formula & symmetry & system & functional & volume [Å³ per atom] \\
\hline
BaCaSnBiO$_6$ & F$\bar{4}$3m, cubic & at 3 GPa & OFR2 & 14.6 \\